Simulation summary

Crystal	System	Theory	Remark	Activation barrier (from the adsorbed state) [eV]	Transition-state energy (relative to the separated reactants) [eV]	Reverse barrier (from the adsorbed products) [eV]
α-cristobalite SiO<sub>2</sub>(101) surface with a single-silanol density of 4.9 nm⁻²	reaction O-Si(nPr)(OMe)2* + H2O → O-Si(OH)(OMe)2* + C3H8 (co-reactant's ligand exchange; following O-H* + Si(nPr)(OMe)3 → O-Si(nPr)(OMe)2* + MeOH; the grafted Si is bonded to one O of the surface), periodic surface cell, 1.63 nm²	HSE06-D3(BJ)//r2SCAN+rVV10	r2SCAN+rVV10 missed its lab check on barriers; a higher saddle may lie on the way	2.44	1.84	3.12